| crystal | system | method | remark | result |
|---|---|---|---|---|
| clean (0001) surface of cobalt | reaction MoO2Cl2 → MoO2Cl* + Cl* at a full inhibitor layer of aniline (bound by aniline → C6H6N* + ½ H2; 2.0 per nm²), 10 Pa gas pressure, 1.47 nm² cell | transition-state theory on rev-vdW-DF2//r²SCAN+rVV10 | not checked against measurements; a higher saddle may lie on the way; from a constrained structure, not a true saddle; the inhibitors move aside, over an unknown barrier; with estimated vibrations | base-10 logarithm of the reverse rate coefficient in s⁻¹ at 400 °C 11.3; log10 of the forward rate per site in s⁻¹ at 400 °C, ignoring the reverse reaction 4.2 |
| amorphous HfO2 with 6.7 OH per 100 Å² of surface | reaction toluidine → toluidine* (which only swaps a proton with the surface; toluidine = p-toluidine), 10 Pa gas pressure, 1.19 nm² cell | transition-state theory on HSE06-D3(BJ)//r²SCAN+rVV10 | r2SCAN+rVV10 missed its lab check on sticking probabilities; one patch of a glass that a learned potential made; other bonds change too; the step only swaps a proton, and leaves the molecule whole | base-10 logarithm of the reverse rate coefficient in s⁻¹ at 250 °C 1.9 |
| amorphous Al2O3 with 7.2 OH per 100 Å² of surface | reaction OH* + AcOH → OAc* + H2O (AcOH = acetic acid), 10 Pa gas pressure, 1.11 nm² cell | transition-state theory on optB88-vdW//r²SCAN+rVV10 | r2SCAN+rVV10 missed its lab check on sticking probabilities; one patch of a glass that a learned potential made; the slab has a lower form; with estimated vibrations | base-10 logarithm of the reverse rate coefficient in s⁻¹ at 250 °C 12.0; log10 of the reactive uptake coefficient at 250 °C 0.0 |
| clean (0001) surface of ruthenium | reaction Ti(NMe2)4 → C8H23N4Ti* + H* (by C-H scission; Ti(NMe2)4 = tetrakis(dimethylamido)titanium) at a full inhibitor layer of acetic acid (bound by AcOH → C2H3O2* + ½ H2; 7.6 per nm²), less one molecule per cell,, 10 Pa gas pressure, 1.57 nm² cell | transition-state theory on r²SCAN+rVV10 | not checked against measurements; a product has no bond to the surface, and might desorb; with estimated vibrations | base-10 logarithm of the reverse rate coefficient in s⁻¹ at 250 °C 8.3 |
| bare Mo(110) | reaction Si(nPr)(OMe)3 → SiC5H13O2* + CH2O* + H* (in which further bonds part too; Si(nPr)(OMe)3 = trimethoxy(propyl)silane), 1.12 nm² cell, gas at 10 Pa | transition-state theory on optB88-vdW//r²SCAN+rVV10 | r2SCAN+rVV10 missed its lab check on sticking probabilities; other bonds change too; with estimated vibrations | base-10 logarithm of the reverse rate coefficient in s⁻¹ at 250 °C -3.2 |
| clean (111) surface of copper | reaction [C4H9S]* + Hf(MeCp)2Me(OMe) → Me* + [C4H9S]Hf(MeCp)2(OMe)* (Hf(MeCp)2Me(OMe) = methoxo(methyl)bis(methylcyclopentadienyl)hafnium) at a full inhibitor layer of butanethiol (bound by BuSH → C4H9S* + ½ H2; 6.1 per nm²), 10 Pa gas pressure, 1.48 nm² cell | transition-state theory on optB88-vdW//r²SCAN+rVV10 | not checked against measurements; a higher saddle may lie on the way; a product has no bond to the surface, and might desorb; a surface atom is drawn up, over an unknown barrier; an inhibitor lifts off the surface, over an unknown barrier; from a constrained structure, not a true saddle; includes a rearrangement of the surface; the top may be a constrained point on the way into the layer; with estimated vibrations | base-10 logarithm of the reverse rate coefficient in s⁻¹ at 250 °C 4.4 |
| clean (110) surface of tungsten | reaction MoO2Cl2 → MoOCl2* + O* at a full inhibitor layer of pyridine (bound by pyridine → C5H4N* + ½ H2; 4.7 per nm²), 10 Pa gas pressure, 1.48 nm² cell | transition-state theory on optB88-vdW//r²SCAN+rVV10 | not checked against measurements; from a constrained structure, not a true saddle; the inhibitors move aside, over an unknown barrier; the rate leaves out the wait in a deeper state, so may be far too fast; the top may be a constrained point on the way into the layer; with estimated vibrations | base-10 logarithm of the reverse rate coefficient in s⁻¹ at 400 °C 7.4 |
| O-covered TiN(111) (1 ML O in the sites the next N layer would occupy), 1/3 of the O carrying H | reaction O-H* + MoOCl4 → O-MoOCl3* + HCl, 10 Pa gas pressure, 0.93 nm² cell | transition-state theory on r²SCAN+rVV10 | this method missed its lab check on sticking probabilities; a lower path may exist; with estimated vibrations | base-10 logarithm of the reverse rate coefficient in s⁻¹ at 250 °C 10.6; log10 of the reactive uptake coefficient at 250 °C 0.0 |
| amorphous Si3N4 with 4.3×10¹⁴ cm⁻² NH2 and 4.3×10¹⁴ cm⁻² NH | reaction N-H* + Ru(tmm)(CO)3 → N-Ru(CO)3(tmm·H)* (Ru(tmm)(CO)3 = tricarbonyl(trimethylenemethane)ruthenium), 10 Pa gas pressure, 1.16 nm² cell | transition-state theory on HSE06-D3(BJ)//r²SCAN+rVV10 | r2SCAN+rVV10 missed its lab check on sticking probabilities; its edge-sharing tetrahedra may be unusually reactive; one patch of a glass that a learned potential made; the reference surface relaxed to a lower form; the saddle may be that of another motion; the slab has a lower form; with estimated vibrations | base-10 logarithm of the reverse rate coefficient in s⁻¹ at 250 °C 5.2 |
| amorphous Ta2O5 with 4.7 OH per 100 Å² of surface | reaction O-H* + Hf(NMe2)4 → O-Hf(NMe2)3* + HNMe2 (Hf(NMe2)4 = tetrakis(dimethylamido)hafnium) at a full inhibitor layer of trimethoxy(propyl)silane (bound by Si(nPr)(OMe)3 + H* → SiC5H13O2* + CH4O; 1.6 per nm²), less one molecule per cell,, 10 Pa gas pressure, 1.27 nm² cell | transition-state theory on optB88-vdW//r²SCAN+rVV10 | not checked against measurements; a higher saddle may lie on the way; an unconfirmed saddle; one patch of a glass that a learned potential made; the slab has a lower form; with estimated vibrations | base-10 logarithm of the reverse rate coefficient in s⁻¹ at 250 °C -0.8; log10 of the reactive uptake coefficient at 250 °C 0.0 |
| methylated amorphous SiO2 with 2.8 × 10¹⁴ Si-CH3/cm² and 1.4 × 10¹⁴ OH/cm² (SiOCH model) | reaction O-H* + Ru(PhEt)(Et-chd) → O-Ru(PhEt)(Et-chd·H)* (Ru(PhEt)(Et-chd) = (1-ethyl-1,4-cyclohexadiene)(ethylbenzene)ruthenium) at a full inhibitor layer of acetic acid (bound by AcOH + OH* → C2H3O2* + H2O; 0.7 per nm²), 10 Pa gas pressure, 1.45 nm² cell | transition-state theory on ωB97M-V//r²SCAN+rVV10 | not checked against measurements; one patch of a glass that a learned potential made; the slab may have a lower form; with estimated vibrations | base-10 logarithm of the reverse rate coefficient in s⁻¹ at 250 °C 4.7 |
| Cu2O(100) with 5.6 bridging OH per 100 Å² (model for the native oxide on copper) | reaction [C2H5O]* + HfCl4 → Cl* + [C2H5O]HfCl3 at a full inhibitor layer of ethanol (bound by EtOH + OH* → C2H5O* + H2O; 5.6 per nm²), less one molecule per cell,, 10 Pa gas pressure, 1.43 nm² cell | transition-state theory on HSE06-D3(BJ)//r²SCAN+rVV10 | not checked against measurements; from a constrained structure, not a true saddle; in the adsorbed product the ligand only bridges to the surface; other bonds change too; with estimated vibrations | base-10 logarithm of the reverse rate coefficient in s⁻¹ at 250 °C 9.4 |
| hydroxylated (-111) surface of monoclinic ZrO2, with 4.5 bridging OH groups per nm² | reaction O-H* + MoO2Br2 → O-MoO2Br* + HBr, 10 Pa gas pressure, 1.33 nm² cell | transition-state theory on rev-vdW-DF2//r²SCAN+rVV10 | this method missed its lab check on sticking probabilities; with estimated vibrations | base-10 logarithm of the reverse rate coefficient in s⁻¹ at 250 °C 10.3; log10 of the reactive uptake coefficient at 250 °C 0.0 |
| amorphous TiO2 surface with 4.1 OH groups per nm² after bis(ethylcyclopentadienyl)ruthenium reacts with O-H* to form O-Ru(EtCp)* and release ethylcyclopentadiene | reaction Ru(EtCp)* + H2 → RuH(EtCp)* + H* (with that H on an atom that held the fragment), 10 Pa gas pressure, 1.46 nm² cell | transition-state theory on rev-vdW-DF2//r²SCAN+rVV10 | not checked against measurements; one patch of a glass that a learned potential made | base-10 logarithm of the reverse rate coefficient in s⁻¹ at 250 °C 5.6 |